First-principles data

When LuTi$_2$Co$_3$ (P4/mmm) is calculated with PBEsol+DMFT, the largest lasting moment of a d shell in the paramagnet is 0.412 μB, the largest instantaneous moment of a d shell is 1.617 μB and the mass enhancement of the quasiparticles is 1.627.